Simulation summary

Compound & Symmetry & Functional & Result \\
\hline
La5Al2Sn5 & C2/m & r²SCAN & calculated band gap 0.0 eV \\
NiIrO4 & Cmmm & r2SCAN+U & states at the Fermi level per eV per atom of its element (Ni 3d) 0.061; states at the Fermi level per eV per atom of its element (Ir 5d) 0.60; states at the Fermi level per eV per atom of its element (O 2p) 0.21 \\